crystal & space group & functional & result \\
\hline
tetragonal MnAl$_{2}$Po$_{4}$ & I$\bar{4}$2m, #121 & r2SCAN+rVV10 & formation energy per atom -0.27 eV/atom \\
orthorhombic HfIr$_{2}$Al$_{3}$ & Pmc2$_{1}$, #26 & DFT-r2SCAN & density of states at the Fermi level with spin-orbit coupling 0.32 per eV per atom; E$_{coh}$ with spin-orbit coupling 5.79 eV/atom \\
hexagonal Ba$_{2}$Ca$_{3}$Al$_{5}$Si$_{5}$ & P$\bar{6}$m2, #187 & DFT-r2SCAN & real dielectric function ε$_{1}$(633 nm) 6.8; dielectric loss factor ε″ at 633 nm wavelength 7.5 \\
orthorhombic TiCoGa$_{2}$ & Cmcm, #63 & DFT-r2SCAN & Co quadrupolar coupling magnitude 22.4 MHz; max. NQR freq. (Co) 4.72 MHz; electric field gradient V$_{zz}$ at Ga 5.25 ×10²¹ V/m²; electric field gradient asymmetry η at the gallium nucleus 0.23; Ga quadrupolar coupling magnitude 21.7 MHz; max. NQR freq. (Ga) 10.9 MHz \\